DFT results

* C, N at a substitutional site (NC) in a sheet, under +1.5% of biaxial strain in its plane, 12.5% N: SCC-DFTB+LJ (tight binding) (remark: doubtful) total spin magnetic moment of the cell 0.000 Bohr magnetons, max. atomic spin moment m_s 0.000 Bohr magnetons